DFT results

[RPA@r2SCAN] tetragonal ordered Mo0.5W0.5Si2 (space group P4/nmm): enthalpy of formation = -0.4 eV atom⁻¹
[DFT-LDA] K2MgZrSe3S (space group P1) (remark: doubtful: it includes the strain energy of another functional's geometry): enthalpy of formation = -1.5 eV atom⁻¹
[HSE06 hybrid DFT] orthorhombic La2Ti2HfZrPt4 (space group C222): enthalpy of formation = -1.0 eV atom⁻¹
[r2SCAN meta-GGA] orthorhombic HfVNi4Si4 (space group Cmmm) (remark: doubtful: a missing or small moment may come from starting with too little spin, or none): enthalpy of formation = -0.6 eV atom⁻¹
[r2SCAN meta-GGA] Sr2Pt3Ag4 (space group Fmmm) (remark: doubtful: it includes the strain energy of another functional's geometry): enthalpy of formation = -0.5 eV atom⁻¹
[HSE06 hybrid DFT] trigonal MoPbO2 (space group P3m1) (remark: doubtful: it includes the strain energy of another functional's geometry): enthalpy of formation = -1.0 eV atom⁻¹
[r2SCAN meta-GGA] trigonal PbHg2SeTe2 (space group P3m1): enthalpy of formation = -0.2 eV atom⁻¹
[SOGGA] tetragonal BaSrCaFeS6 (space group P42/mmc) (remark: doubtful: it includes the strain energy of another functional's geometry): enthalpy of formation = -1.1 eV atom⁻¹
[GGA-PBEsol] tetragonal YSi2: enthalpy of formation = -0.6 eV atom⁻¹
[BLYP] cubic MgTaRh2 (space group Fm-3m): enthalpy of formation = -0.7 eV atom⁻¹
[r2SCAN meta-GGA] monoclinic Sr2Pt6Sn (space group C2/m): enthalpy of formation = -0.7 eV atom⁻¹
[r2SCAN meta-GGA] tetragonal KIF (space group I4/mmm): enthalpy of formation = -2.0 eV atom⁻¹